Computed values

* B2 RuV (space group Pm-3m), Cr substituting for vanadium (Cr<sub>V</sub>), 25% Cr doping: PBEsol+DMFT largest long-lived d-shell local moment in the paramagnetic state 2.534 μB, max. instantaneous d moment 3.055 μB
* AlCuNiTi(110) (space group F-43m), film 6.2 angstroms in thickness: PBEsol+DMFT largest long-lived d-shell local moment in the paramagnetic state 0.341 μB, max. instantaneous d moment 1.684 μB, mass enhancement m*/m 1.234
* Mn<sub>4</sub>V<sub>3</sub>Si (space group R-3m), W substituting for vanadium (W<sub>V</sub>) (8-fold site), 1 in every 12 substituted: PBEsol+DMFT largest long-lived d-shell local moment in the paramagnetic state 0.292 μB, max. instantaneous d moment 1.892 μB
* IrNb<sub>3</sub> (space group Pm-3n), As substituting for Ir (As<sub>Ir</sub>), 1 in every 8 substituted: PBEsol+DMFT largest long-lived d-shell local moment in the paramagnetic state 0.085 μB, max. instantaneous d moment 1.729 μB
* Co<sub>2</sub>Fe<sub>3</sub>(110) (space group P4/mmm), film 4.0 angstroms in thickness: PBEsol+DMFT largest long-lived d-shell local moment in the paramagnetic state 2.607 μB, max. instantaneous d moment 2.800 μB
* Ir2Co2NiAl5 (space group P2/m), (110) surface, 7.9 Å film: PBEsol+DMFT largest long-lived d-shell local moment in the paramagnetic state 0.499 μB, max. instantaneous d moment 1.400 μB, mass enhancement m*/m 1.419
* Au<sub>2</sub>Nb (space group P6/mmm): PBEsol+DMFT largest long-lived d-shell local moment in the paramagnetic state 0.131 μB, max. instantaneous d moment 1.775 μB
* Rh<sub>6</sub>MnCr (space group P-6m2): PBEsol+DMFT largest long-lived d-shell local moment in the paramagnetic state 3.392 μB, max. instantaneous d moment 3.631 μB
* Zr2TiV3N8 (space group Cm): PBEsol+DMFT largest long-lived d-shell local moment in the paramagnetic state 0.345 μB, max. instantaneous d moment 1.668 μB, mass enhancement m*/m 1.280
* D019 InNi<sub>3</sub>, Al substituting for In (Al<sub>In</sub>), 1 in every 6 substituted: PBEsol+DMFT largest long-lived d-shell local moment in the paramagnetic state 0.178 μB, max. instantaneous d moment 1.003 μB
* NbAlCN (space group P3m1): PBEsol+DMFT largest long-lived d-shell local moment in the paramagnetic state 0.151 μB, max. instantaneous d moment 1.615 μB
* rock-salt NbC (space group Fm-3m), Cr substituting for Nb, 1 in 16: PBEsol+DMFT largest long-lived d-shell local moment in the paramagnetic state 1.464 μB, max. instantaneous d moment 2.368 μB
* NaRuO2 (space group Pnnm): PBEsol+DMFT largest long-lived d-shell local moment in the paramagnetic state 0.334 μB, max. instantaneous d moment 1.386 μB, mass enhancement m*/m 1.430
* ZnIr<sub>3</sub>Ru<sub>2</sub> (space group P4/mmm), Mn substituting for Ru (Mn<sub>Ru</sub>), 25% Mn doping: PBEsol+DMFT largest long-lived d-shell local moment in the paramagnetic state 1.387 μB, max. instantaneous d moment 2.465 μB
* hcp Co (space group P63/mmc), Na substituting for Co, 1 in 36: PBEsol+DMFT largest long-lived d-shell local moment in the paramagnetic state 0.730 μB, max. instantaneous d moment 1.601 μB
* IrCo2Ga (space group F-43m), Mn substituting for Co (next to 4 Co and 4 Ir), 12.5% Mn: PBEsol+DMFT largest long-lived d-shell local moment in the paramagnetic state 3.440 μB, max. instantaneous d moment 3.634 μB
* In<sub>2</sub>Ni<sub>12</sub>MoV (space group I4/mmm): PBEsol+DMFT largest long-lived d-shell local moment in the paramagnetic state 0.310 μB, max. instantaneous d moment 1.904 μB, mass enhancement m*/m 1.408
* GaNiSi<sub>2</sub>O<sub>6</sub> (space group R3): PBEsol+DMFT largest long-lived d-shell local moment in the paramagnetic state 0.962 μB, max. instantaneous d moment 1.011 μB
* Nb<sub>3</sub>Ta<sub>10</sub>(010) (space group P-1), film 10.8 angstroms in thickness: PBEsol+DMFT largest long-lived d-shell local moment in the paramagnetic state 0.146 μB, max. instantaneous d moment 1.766 μB, mass enhancement m*/m 1.025
* calcium manganese pyrophosphate (space group P-1): PBEsol+DMFT largest long-lived d-shell local moment in the paramagnetic state 4.873 μB, max. instantaneous d moment 4.885 μB
* Co5Ag3 (space group P3m1), Au substituting for Ag (site 2 of 3), 16.7% Au: PBEsol+DMFT largest long-lived d-shell local moment in the paramagnetic state 1.641 μB, max. instantaneous d moment 1.882 μB
* stannite copper zinc germanium sulfide, Cr substituting for Ge (Cr<sub>Ge</sub>), 1 in every 5 substituted: PBEsol+DMFT largest long-lived d-shell local moment in the paramagnetic state 2.439 μB, max. instantaneous d moment 2.835 μB
* L12 Pd<sub>3</sub>Ti: PBEsol+DMFT largest long-lived d-shell local moment in the paramagnetic state 0.221 μB, max. instantaneous d moment 1.602 μB
* Mn<sub>2</sub>YB<sub>2</sub> (space group I4/mmm), C substituting for B (C<sub>B</sub>), 1 in every 10 substituted: PBEsol+DMFT largest long-lived d-shell local moment in the paramagnetic state 1.102 μB, max. instantaneous d moment 2.207 μB